Simulation summary

compound; case; method; remark; core-level C 1s binding-energy shift (relative to C bonded to 2 H, N and C in gaseous APTES) [eV]
α-cristobalite SiO2(101) with 4.9 single silanols per nm²; "C atom (in a molecule with no bond to the surface; bonded to 2 H, N and C) of intact adsorbed (3-aminopropyl)triethoxysilane, coverage 0.61 per nm²"; PBEsol ΔSCF on r2SCAN+rVV10 geometries; not checked against measurements; 0.52